Simulation summary

## MoSbF6 (P-3)
PBEsol results
remark: not the ground state; doubtful: the cells may be in different spin or electronic states, so their differences needn't come from the stated change
formation enthalpy: -2.2 eV per atom

## B2 TiNi (Pm-3m)
LDA results
formation enthalpy: -0.4 eV per atom
lab value: formation enthalpy = -67.7 kJ/mol (B2, 298.15 K, calorimetry)

## Al3Ni4 (I4/mmm)
HSE06 results
formation enthalpy: -0.4 eV per atom

## YSbS (P4/nmm)
PBEsol results
formation enthalpy: -1.5 eV per atom

## NbWCu2Al4 (C222), C222 order
HSE06 results
remark: doubtful: it includes the strain energy of another functional's geometry
formation enthalpy: -0.1 eV per atom

## C7H4Br2S (P21/m)
r2SCAN+D3(BJ) results
formation enthalpy: 0.1 eV per atom

## RbBe4As3 (P4/mmm)
HSE06 results
formation enthalpy: -0.3 eV per atom

## Au6Cu2Zn (Fmmm)
r2SCAN results
formation enthalpy: -0.1 eV per atom

## Sr5Ga5Si (P-6m2)
PBEsol results
formation enthalpy: -0.4 eV per atom

## Al2B5N4P3 (R3m)
PET-MAD-S 1.6 (machine-learned potential) results
remark: doubtful: it includes the strain energy of another functional's geometry
formation enthalpy: -0.4 eV per atom

## PbBi2S4 (R-3m)
vdW-DF-C09 results
formation enthalpy: -0.6 eV per atom

## Sc4SiO8 (C2/m)
LDA results
remark: doubtful: it includes the strain energy of another functional's geometry
formation enthalpy: -3.7 eV per atom